dissociative ionization of gaseous BHCl2 into BHCl + Cl⁺ + 2 e⁻ by electron impact; CCSD(T)//ωB97X-D3(BJ) (remark: not checked against measurements); thermodynamic threshold (T = 0 K): 18.08 eV
cubic purple plague (Fm-3m), diffusion of interstitial O, highest-energy TS for 3D migration, O neighbors: 3 Al; r²SCAN (remark: rough, from a coarse k-mesh); relaxation volume ΔV_rel: 9.5 Å3
CH3CHC(O)CHCCC(ads) → CH2CHC(O)CHCCC(ads) + H(ads) on the Ir(211) surface; RPBE//rev-vdW-DF2; E_a from the adsorbed reactant: 0.75 eV
H interstitial in 1:3:2 (In:Ga:Zn) amorphous In-Ga-Zn oxide, H attached to In at a distance of 1.73 Å, q = -1, no O closer to H than the one at 2.35 Å; r²SCAN (remark: a learned potential made the glass; this method's wavenumbers just missed their lab check); wavenumber of the stiffest harmonic H mode: 1784 1/cm; net atomic charge of H from Bader analysis: -0.37 e
pristine (0001) facet of α-phase Al2O3, C atom (in C2F3O2; bonded to 2 O and C) of reacted CF3COOH (split into C2F3O2 (on Al) and H (on O)), surface concentration Γ = 0.73 nm⁻²; r²SCAN on r²SCAN+rVV10 geometries (remark: other products may be lower; less sure, as electrons probably drifted into a level that the hole pulls down); final-state Bader charge of C, including the core-hole charge: 0.61 e; number of electrons gained by the adsorbate on core-hole formation from Bader analysis, which overestimates the charge transfer: 0.38
Zr(N(CH3)2)4 adsorbed on Si-terminated ZrSi2(021) (axes c < a < b); rev-vdW-DF2; adsorption-induced change in zero-point energy: 0.16 eV; q_Bader(ads): -0.52 e; work function change upon adsorption at one adsorbate per 1.53 nm²: -1.34 eV; highest harmonic vibrational frequency of the adsorbate: 3020 1/cm
first transition state in the aqueous cleavage of the Si-Si bond of SiF2-Si on an edge of a ten-atom cage cut from silicon and capped with H, as on a (100) face (a cluster model of silicon) by HF, 3 further explicit waters, etchant at 1 mol/L, associative path; at this point: Si-F forms and H transfer; ωB97M-V/SMD//B3LYP-D4; WBI of the Si–Si bond to the leaving group: 0.93; charge of the central Si in Knizia's intrinsic atomic orbital scheme: 1.19 e; IAO charge on the leaving Si: -0.01 e; WBI(Si–F, forming): 0.15
amorphous indium-gallium oxide (1:1 In:Ga), O atom (bonded to 2 In and 1 Ga; 3.09 Å from the defect) at an O vacancy holding one H (charge -1; as H on metal; the missing O was bonded to 3 In and 1 Ga; nearest metals In at 2.0 Å, Ga at 2.1 Å, In at 2.2 Å, In at 2.4 Å and Ga at 3.2 Å); r²SCAN (remark: not checked against measurements; a learned potential made the glass; it may ionize in a larger cell; metals trap two of the electrons, and in HSE06 such forms are almost never as stable as charge +1; without the cell's charged background, about 0.2 eV higher per unit of positive charge; with the core hole its sign may differ); initial-state ΔBE(O 1s) vs. the O mean in the defect-free film: 0.53 eV; initial-state O 1s core-level binding energy shift relative to the same atom in the defect-free structure: 0.15 eV
overall reaction Ni(PF3)4 (g) + Si2H6 (g) → NiSi2 (s) + 4PF3 (g) + 3H2 (g); RPBE//rev-vdW-DF2 (remark: this method missed its lab check, putting depositions too far uphill); reaction energy from total electronic energies: 0.38 eV; Gibbs reaction energy at 200 °C, all gases at 1 bar each: -3.13 eV; Gibbs reaction energy at 300 °C, all gases at 1 bar each: -3.78 eV; Gibbs reaction energy at 400 °C, all gases at 1 bar each: -4.42 eV
Al (Fm-3m), free-standing 1.15 nm thick (111) film, 5 atomic layers, with 7.3 Cl atoms/nm² adsorbed in an ordered layer on the top face; r²SCAN; Cl height above the topmost atom of the film: 1.88 Å; smallest Cl adatom–Al nearest-neighbour separation: 2.37 Å; shortest distance from adsorbed Cl to Cl: 2.82 Å
LiLaSn2 (Cmcm), r2SCAN structure, axes c < a < b; r²SCAN; resistivity–mean free path product for transport along a, constant-λ approximation: 24.2 ×10⁻¹⁶ Ω m²; b-axis ρ₀λ figure of merit in the constant-mean-free-path approximation: 76.4 ×10⁻¹⁶ Ω m²; c-axis ρ₀λ figure of merit in the constant-mean-free-path approximation: 25.5 ×10⁻¹⁶ Ω m²; ρλ (constant λ, from direction-averaged σ): 32.1 ×10⁻¹⁶ Ω m²
zincblende boron phosphide, S_P, charge +1, defect conc. 1E20 cm-3, w/o free-carrier scattering; HSE06 (partly with r²SCAN force constants) + T-matrix and Boltzmann transport (remark: the same calculation in r2SCAN missed its lab check on dopants that give free carriers); lattice contribution to thermal conductivity at 300 K including boundary scattering with L_b = 20 nm: 34.7 W/m-K; lattice contribution to thermal conductivity at 300 K including boundary scattering with L_b = 100 nm: 108 W/m-K; lattice contribution to thermal conductivity at 300 K including boundary scattering with L_b = 1000 nm: 290 W/m-K
WS2 bilayer in the fully eclipsed AA configuration (AbA AbA), compressed along the stacking direction at 1 GPa, stacking written bottom first, anions in caps; rev-vdW-DF2 (remark: not checked against measurements; sensitive to the choice of valence shells); energy (enthalpy) difference with respect to the AbA BcB configuration: 99.95 meV per unit cell; distance from the top atomic plane of the lower layer to the bottom atomic plane of the upper layer: 3.511 Å
aqueous conversion of [Ce(SO4)(OH)(H2O)6] (dodecahedral, doublet, ligand bound by 1 sulfuryl O) to [Ce(SO4)(OH)(H2O)4] (pentagonal bipyramidal, doublet, ligand bound by 2 sulfuryl O), balanced by liquid water; ligand, in any protonation state: sulfate; LC-ωPBE-D3(BJ)/SMD//B3LYP-D4 with no outer waters (remark: not checked against measurements); ΔG°(25 °C): -9.2 kJ mol⁻¹
amorphous SiC:H dielectric whose H atomic fraction is 42% (represented by Si40C44H60), one Ne atom, guest stationary in the most stable position of one cell, its centre 2.37 Å from the nearest atom of the empty glass, nearest guest–host pair Ne–H at 2.42 Å; r²SCAN+rVV10 (remark: the glass is a bond-switching model); harmonic vibrational frequency of the guest's highest mode with the glass atoms frozen: 130 1/cm; 2nd largest harmonic wavenumber of the guest species with the host immobilized: 80 1/cm; 3rd highest harmonic eigenfrequency of the guest with the glass immobilised: 60 1/cm
bare Si(100) slab with p(2×2) dimer buckling, C atom (bonded to H and 2 C) of intact adsorbed acetylacetone (enol), surface concentration Γ = 0.85 nm⁻²; PBEsol ΔSCF on r²SCAN+rVV10 geometries (remark: not checked against measurements; at best metastable, as a reacted form is lower); C 1s BE shift (ref. C bound to H and 2 C in Hacac vapor): -1.17 eV
gas-phase reaction SiH3Cl + H2O → SiH3(OH) + HCl; CCSD(T)//PBE0-D3(BJ) (remark: not checked against measurements; the barrier from the reactants' complex may be much higher); one-step enthalpic barrier at 298 K, measured from the isolated reactants: 89.0 kJ mol⁻¹
post-reaction complex of the ligand exchange Co(CH2CHCH2)(CO)3 + SiH2Cl2 → CoH(CO)3 + SiHCl2CH2CHCH2 in the gas phase, singlet state; ωB97M-V//ωB97X-D3(BJ) (remark: not checked against measurements); relative enthalpy at 298 K (vs. separated reactants): -44.6 kJ mol⁻¹
wurtzite AlN (P63mc), Ta on Al's site, neutral, 2 unpaired electrons, 1e20 defects/cm³; HSE06 (partly with r²SCAN force constants) + T-matrix and Boltzmann transport (remark: the same calculation in r2SCAN missed its lab check; leaves out scattering by the defect's spin or reorientation); mean phonon-defect scattering rate at 2 THz (mass perturbation only): 7.0 ns⁻¹; mean phonon-defect scattering rate at 3 THz (mass perturbation only): 120 ns⁻¹; mean phonon-defect scattering rate at 4 THz (mass perturbation only): 540 ns⁻¹; mean phonon-defect scattering rate at 6 THz (mass perturbation only): 88 ns⁻¹; mean phonon-defect scattering rate at 8 THz (mass perturbation only): 58 ns⁻¹; mean phonon-defect scattering rate at 12 THz (mass perturbation only): 76 ns⁻¹
tetragonal LiRuSn4 (I4/mcm), r2SCAN-relaxed structure; r²SCAN + SOC; ⟨v_F⟩: 5.43 ×10⁵ m/s
Al(CH3CH(CH2)CH3) adsorbed on Al-terminated Al3Ti(110); rev-vdW-DF2; q_Bader(ads): -0.08 e; work function change upon adsorption at one adsorbate per 1.4 nm²: -0.28 eV; highest harmonic vibrational frequency of the adsorbate: 3003 1/cm
monoclinic ZrO2 (P21/c), N on O's site, charge 0, spin 1/2, on the O site with 3 Zr at a mean 2.09 Å, about C1 symmetry, nucleus: Zr with 6 O at 2.07 to 2.28 Å and 1 N at 2.12 Å, 2.12 Å from the atom with the most spin; HSE (remark: this charge is never the stable one); e²qQ/h (⁹¹Zr): -22.3 MHz; η_EFG: 0.55; net spin within the atom's Voronoi cell: 0.005 electrons; s-orbital spin population in the atom's PAW sphere: -0.002 electrons; d-orbital spin population in the atom's PAW sphere: -0.002 electrons; f component of the site's PAW-sphere spin magnetisation: 0.001 electrons
interstitial W inside the layer in free-standing monolayer WSe2 (2H) under 2% biaxial compression; HSE (remark: the same atoms are lower as another defect; not checked against measurements); binding energy of the free neutral atom to the sheet (positive if bound): 0.80 eV
perovskite LaAlO3, (001) film at -1% biaxial strain, space group I4/mcm; GGA-PBEsol (remark: not checked against measurements); strain energy with respect to the stress-free structure: 8.0 meV per formula unit; average biaxial stress (+ tensile, − compressive): -2.8 GPa
bare monoclinic HfO2(001), C atom (bonded to 3 H and C; one of 2 alike) of intact adsorbed acetylacetone (enol), coverage 0.95 per nm²; r²SCAN ΔSCF on r²SCAN+rVV10 geometries (remark: its lab check passed, but had no case like this; the surface is metastable, as it has a lower form; at best metastable, as a reacted form is lower; a bond of the surface opens); C 1s XPS binding energy referred to the vacuum level of the surface before adsorption and calibrated to a single measured peak: 290.08 eV
the reaction CH3CHOH* → CH2CHOH* + H* on Ni(111); harmonic transition-state theory on r²SCAN+rVV10//rev-vdW-DF2 (remark: the same calculation in rev-vdW-DF2 missed its lab check on barriers); log10(k_1/s⁻¹), forward step, T = 200 °C: 9.3; log10(k_1/s⁻¹), forward step, T = 300 °C: 10.0; log10(k_1/s⁻¹), forward step, T = 400 °C: 10.4; lg(k_rev/s⁻¹) at 300 °C, site-normalised, unit coverages: 6.3
SiO2 (amorphous, free surface OH: 1.4 nm⁻²), etch step (*O)3Si(OH) + HF(g) + HF(g) → (*O)2SiF(OH) + *OH + HF(g) (HF breaking the Si-O back bond, with a second HF as the proton's relay), scission of the 1.66 Å bond at the Si with starting Si-O bonds of 1.62, 1.64, 1.64 and 1.66 Å, in-plane cell area 1.45 nm²; rev-vdW-DF2//r²SCAN+rVV10 (remark: r2SCAN+rVV10 missed its lab check on barriers; a higher saddle may lie on the way; one patch of a glass that a learned potential made; one site of one small amorphous model; other bonds change too; the surface is metastable, as it has a lower form); forward barrier from the adsorbed state: 1.36 eV; transition-state energy relative to the separated reactants: 0.11 eV; energy barrier for the back reaction from the adsorbed product complex: 2.58 eV
the reaction RhCp(CO)2* → Rh(cyclo[CCHCHCHCH])(CO)2* + H* on Al/Rh-terminated RhAl(110); harmonic transition-state theory on r²SCAN+rVV10//rev-vdW-DF2 (remark: the same calculation in rev-vdW-DF2 missed its lab check on barriers); log10(k_1/s⁻¹), forward step, T = 200 °C: 6.5; log10(k_1/s⁻¹), forward step, T = 300 °C: 7.6; log10(k_1/s⁻¹), forward step, T = 400 °C: 8.4; lg(k_rev/s⁻¹) at 300 °C, site-normalised, unit coverages: 4.3; log10 of the reaction probability per incident gas molecule at 300 °C: 0.0
hexagonal MgCo6Ge6 (P6/mmm), r2SCAN-relaxed structure; r²SCAN; ⟨v_F⟩: 5.19 ×10⁵ m/s
cleavage of the Si–N bond by aqueous F⁻ in the Si(NH2)3-N(CH3)SiH3 cluster model of SiCN, 3 additional explicit water molecules, 1 M etchant, associative mechanism; LC-ωPBE-D3(BJ)/SMD//B3LYP-D4 (remark: this method missed its lab check; the change with temperature is unreliable; ωB97M-V's Si-N barriers are far below those from measured etch rates); log10 of the Eyring rate constant per bond (s⁻¹) at 80 °C and 1 M etchant: -1.3
ion-pair production in the gas phase (e + CH2FCHF2 → CHF2CHF⁺ + H⁻ + e), parent molecule: 1,1,2-trifluoroethane; B2GP-PLYP-D3(BJ)//ωB97X-D3(BJ) (remark: not checked against measurements); thermodynamic threshold (T = 0 K): 12.97 eV
bare Ru(0001), tetrakis(dimethylamido)hafnium adsorbed on a full inhibitor layer of benzotriazole (bound by benzotriazole → C6H5N3*; 1.9 per nm²), 1.57 nm² cell; r²SCAN+rVV10 (remark: not checked against measurements); molecular ΔE_ads (negative for binding): -1.40 eV